Simulation summary

1. amorphous Ga-Zn oxide (Ga:Zn = 5:1), Zn atom (bonded to 4 O; 3.79 Å from the defect) at an O vacancy (charge +2; the missing O was bonded to 3 Ga; nearest metals Ga at 1.7 Å, Ga at 2.4 Å, Ga at 2.7 Å, Ga at 2.9 Å and Ga at 3.2 Å): r²SCAN (remark: not checked against measurements; a learned potential made the glass; without the cell's charged background, about 0.2 eV higher per unit of positive charge; with the core hole its sign may differ) initial-state Zn 1s binding-energy shift (relative to its element's mean in the defect-free film) -0.21 eV, initial-state Zn 1s binding-energy shift (relative to the same atom without the defect) 0.02 eV
2. amorphous gallium zinc oxide with an atomic Ga:Zn ratio of 1:5, Zn atom (neighbours O at 2.00 and 2.08 Å; H at 1.72 Å; nearest metal Zn at 2.65 Å; 1.62 Å from the defect) at an O vacancy holding one H (charge -1; as H on metal; the missing O was bonded to 4 Zn; nearest metals Zn at 1.6 Å, Zn at 1.8 Å, Zn at 1.8 Å, Zn at 2.5 Å and Zn at 3.4 Å): r²SCAN (remark: not checked against measurements; a learned potential made the glass; metals trap two of the electrons, and in HSE06 such forms are almost never as stable as charge +1; without the cell's charged background, about 0.2 eV higher per unit of positive charge; with the core hole its sign may differ) initial-state Zn 1s binding-energy shift (relative to its element's mean in the defect-free film) 0.93 eV, initial-state Zn 1s binding-energy shift (relative to the same atom without the defect) 0.43 eV
3. amorphous phase of In-Ga-Zn-O with 1:1:2 cation stoichiometry, Zn atom (bonded to 5 O; to 4 O without the defect; 3.82 Å from the defect) at an O vacancy (charge +2; the missing O was bonded to 1 In and 2 Zn; nearest metals Zn at 2.0 Å, Zn at 2.4 Å, In at 2.7 Å, Ga at 3.1 Å and Ga at 3.5 Å): r²SCAN (remark: not checked against measurements; a learned potential made the glass; without the cell's charged background, about 0.2 eV higher per unit of positive charge; with the core hole its sign may differ) initial-state Zn 1s binding-energy shift (relative to its element's mean in the defect-free film) -0.20 eV, initial-state Zn 1s binding-energy shift (relative to the same atom without the defect) -0.43 eV
4. amorphous phase of In-Ga-Zn-O with 1:1:4 cation stoichiometry, Zn atom (with a share of the trapped electrons; neighbours O at 2.02, 2.04 and 2.08 Å; nearest metal Ga at 2.56 Å; 1.73 Å from the defect) at an O vacancy (charge 0; the missing O was bonded to 1 Ga and 2 Zn; nearest metals Ga at 1.5 Å, Zn at 1.7 Å, Zn at 2.2 Å, Zn at 3.1 Å and Zn at 3.2 Å): r²SCAN (remark: not checked against measurements; a learned potential made the glass; with the core hole its sign may differ) initial-state Zn 1s binding-energy shift (relative to its element's mean in the defect-free film) 0.67 eV, initial-state Zn 1s binding-energy shift (relative to the same atom without the defect) 0.76 eV
5. amorphous gallium zinc oxide with an atomic Ga:Zn ratio of 1:2, Zn atom (bonded to 4 O; 3.97 Å from the defect) at interstitial H (charge -1; as H on metal; nearest metals Ga at 1.7 Å, Zn at 1.7 Å, Ga at 2.6 Å, Zn at 2.9 Å and Zn at 3.3 Å): r²SCAN (remark: not checked against measurements; a learned potential made the glass; usually not the lowest form at this charge; without the cell's charged background, about 0.2 eV higher per unit of positive charge; with the core hole its sign may differ) initial-state Zn 1s binding-energy shift (relative to its element's mean in the defect-free film) -0.19 eV, initial-state Zn 1s binding-energy shift (relative to the same atom without the defect) 0.01 eV
6. amorphous indium zinc oxide with an atomic In:Zn ratio of 1:3, Zn atom (bonded to 4 O; 3.22 Å from the defect) at an O vacancy with one H 2.2 Å away (charge -1; as H on metal; the missing O was bonded to 1 In and 3 Zn; the metals nearest to the vacant site are Zn at 1.6 Å, In at 1.9 Å, Zn at 2.1 Å, Zn at 2.2 Å and Zn at 3.2 Å): r²SCAN (remark: not checked against measurements; a learned potential made the glass; the structure isn't a minimum in HSE06; it may ionize in a larger cell; metals trap two of the electrons, and in HSE06 such forms are almost never as stable as charge +1; without the cell's charged background, about 0.2 eV higher per unit of positive charge; with the core hole its sign may differ) initial-state Zn 1s binding-energy shift (relative to its element's mean in the defect-free film) 0.25 eV, initial-state Zn 1s binding-energy shift (relative to the same atom without the defect) -0.06 eV
7. amorphous phase of In-Ga-Zn-O with 2:1:3 cation stoichiometry, Zn atom (bonded to 4 O; 3.82 Å from the defect) at interstitial H (charge -1; as H on metal; nearest metals Ga at 1.6 Å, Zn at 1.9 Å, Zn at 3.1 Å, In at 3.2 Å and In at 3.3 Å): r²SCAN (remark: not checked against measurements; a learned potential made the glass; usually not the lowest form at this charge; includes a lasting rearrangement of the glass; without the cell's charged background, about 0.2 eV higher per unit of positive charge; with the core hole its sign may differ) initial-state Zn 1s binding-energy shift (relative to its element's mean in the defect-free film) 0.15 eV, initial-state Zn 1s binding-energy shift (relative to the same atom without the defect) -0.06 eV
8. amorphous Ga-Zn oxide (Ga:Zn = 1:1), Zn atom (bonded to 4 O; 3.65 Å from the defect) at an O vacancy holding two H (charge +2; as one H on metal and a hydroxyl; the missing O was bonded to 2 Ga and 1 Zn; nearest metals Ga at 1.7 Å, Ga at 1.9 Å, Zn at 2.3 Å, Zn at 2.7 Å and Ga at 3.4 Å): r²SCAN (remark: not checked against measurements; a learned potential made the glass; without the cell's charged background, about 0.2 eV higher per unit of positive charge; with the core hole its sign may differ) initial-state Zn 1s binding-energy shift (relative to its element's mean in the defect-free film) -0.21 eV, initial-state Zn 1s binding-energy shift (relative to the same atom without the defect) 0.01 eV